DFT results

Within r²SCAN+rVV10, the reaction O-H* + Hf(NEt2)4 → O-Hf(NEt2)3* + HNEt2 (first ligand exchange) on hydroxylated monoclinic HfO2(-111) surface with terminal and bridging OH densities of 2.3 and 2.3 nm⁻², respectively (1.31 nm² surface cell) (remark: not checked against measurements; includes a rearrangement after desorption) is found to have a desorption energy of the gaseous product of -0.34 eV. S replacing Si at the (113) twin boundary in C54-phase TiSi2 (substituting on the most compressed Si site, one solute atom per 0.72 nm², with a the shortest axis and c the longest) was studied in DFT-r2SCAN (remark: not checked against measurements), where its E_seg relative to a substitutional site in bulk TiSi2 (negative if bound) equals -0.32 eV. Within PBEsol on rescaled r²SCAN geometries, a free-standing 0.72 nm thick (100) film of NiAl in Pm-3m (5 atomic layers, both faces Al-terminated, with 6.1 O atoms/nm² adsorbed in an ordered layer on the top face, 300 K, current along [010]) (remark: not checked against measurements; for the clean film: a slightly lower magnetic state may exist) is found to have a ballistic conductance normalized to the clean-film value in the same crystallographic direction of 0.682. Mo(NH)Br* + H* → Mo(NH)* + HBr* on the Mo/N-terminated β-Mo2N(001) surface was studied in RPBE//rev-vdW-DF2 (remark: this method puts whole depositions too far uphill; the program warned about an electronic state), where its reaction energy with each species adsorbed separately equals 2.73 eV.